Q: What does HSE give for LiTlZnTe$_{2}$ (#12)?
A: The computed smallest direct gap is 2.02 eV, the computed band gap with SOC is 1.59 eV and the computed min. direct gap (incl. SOC) is 1.79 eV.